Calculated properties

With r²SCAN, we obtain for tetragonal Na2LiTaS4 (I-42m, tetragonal) an electronic permittivity of 4.68, a lowest optical vibration of 51 cm⁻¹, a highest vibration at Γ, with the longitudinal shift of 450 cm⁻¹ and a frequency of Na in step with its own copies of 119 cm⁻¹. With r²SCAN, we obtain for fergusonite YNbO4 an electronic permittivity of 4.47, a lowest optical vibration of 131 cm⁻¹ and a highest vibration at Γ, with the longitudinal shift of 844 cm⁻¹. Calculations on trigonal NaBe4P3 (P-3m1, trigonal) with r²SCAN yield an electronic permittivity of 7.76. Calculations on double perovskite Ba2LuTaO6 with r²SCAN yield an electronic permittivity of 4.35, a lowest optical vibration at Γ of -7 cm⁻¹ and a highest vibration at Γ, with the longitudinal shift of 825 cm⁻¹. With r²SCAN, we obtain for CaAs2O6 (P-31m) an electronic permittivity of 3.35, a lowest optical vibration of 193 cm⁻¹, a highest vibration at Γ, with the longitudinal shift of 786 cm⁻¹ and a polar coupling factor 1/ε∞ − 1/ε0 of 0.196. Calculations on orthorhombic BiCd2VO6 (Cmc2_1, orthorhombic) with r²SCAN yield an electronic permittivity of 4.68, a lowest optical vibration at Γ of 52 cm⁻¹, a highest vibration at Γ, with the longitudinal shift of 910 cm⁻¹ and a mean frequency of the polar vibrations of 136 cm⁻¹. Calculations on Sc2SnSe4 (Pnma) with r²SCAN yield an electronic permittivity of 10.53. Calculations on cubic Sc5Al3O12 (Ia-3d, cubic) with r²SCAN yield an electronic permittivity of 4.01, a lowest optical vibration at Γ of 80 cm⁻¹, a highest vibration at Γ, with the longitudinal shift of 868 cm⁻¹ and a mean frequency of the polar vibrations of 105 cm⁻¹. With r²SCAN, we obtain for cubic KBH4 (F-43m, cubic) an electronic permittivity of 2.27, a lowest optical vibration at Γ of 184 cm⁻¹ and a highest vibration at Γ, with the longitudinal shift of 2414 cm⁻¹. With r²SCAN, we obtain for orthorhombic LiPO3 (Ama2, orthorhombic) an electronic permittivity of 2.10. With r²SCAN, we obtain for Tl2CuNbTe4 (C2) an electronic permittivity of 10.91. Calculations on monoclinic Bi2O2(C4O4) (C2/m, monoclinic) with r²SCAN yield an electronic permittivity of 5.11. Calculations on SrZnF4 (Cmc21) with r²SCAN yield an electronic permittivity of 2.28, a lowest optical vibration at Γ of 65 cm⁻¹, a highest vibration at Γ, with the longitudinal shift of 506 cm⁻¹ and a mean frequency of the polar vibrations of 94 cm⁻¹. With r²SCAN, we obtain for monoclinic NaAl2Se3I (Cm, monoclinic) an electronic permittivity of 4.14. Calculations on monoclinic RbYHgS3 (P2_1/m, monoclinic) with r²SCAN yield an electronic permittivity of 4.57. Calculations on triclinic Sc2ZrO5 (P-1, triclinic) with r²SCAN yield an electronic permittivity of 4.54, a lowest optical vibration at Γ of 114 cm⁻¹, a highest vibration at Γ, with the longitudinal shift of 778 cm⁻¹ and a mean frequency of the polar vibrations of 222 cm⁻¹.